Computed values

When a Zn atom (bonded to 4 O; 3.13 Å from the defect) at an O vacancy (charge 0; the missing O was bonded to 3 In; nearest metals In at 1.7 Å, In at 1.9 Å, In at 2.0 Å, Zn at 3.1 Å and Zn at 3.4 Å) in amorphous InGaZnO4 of low density (4.75 g/cm³) is calculated with HSE06 on r2SCAN geometries (remark: such values missed their lab check; a learned potential made the glass), the ⁶⁷Zn quadrupolar coupling constant C_Q is 28.6 MHz. When a Zn atom (bonded to 4 O; 3.06 Å from the defect) at interstitial H (charge +1; as a hydroxyl; nearest metals Zn at 2.5 Å, Zn at 2.6 Å, In at 2.7 Å, In at 2.8 Å and Ga at 2.9 Å) in non-crystalline In–Ga–Zn oxide with [In]:[Ga]:[Zn] = 1:1:2 is calculated with LAK on r2SCAN geometries (remark: such values missed their lab check; a learned potential made the glass; includes a lasting rearrangement of the glass), the ⁶⁷Zn quadrupolar coupling constant C_Q is 21.2 MHz.